DFT results

Cd₂Hg₃Te₅ (space group R3m, rhombohedral) by HSE06 => calculated band gap Eg 0.39 eV
Ti₄In₃ (space group P6/mmm, hexagonal) by HSE06 (remark: without LO-TO splitting) => highest-frequency Γ mode without LO–TO splitting 277 cm⁻¹